DFT results

At the rVV10 level, RbKAl2F8 (Cmmm, orthorhombic) shows a lowest optical phonon at the zone centre (negative if imaginary) of -39.65 cm⁻¹. According to LDA, WMoAl10 (P312) has an energy of formation of -0.21 eV/atom.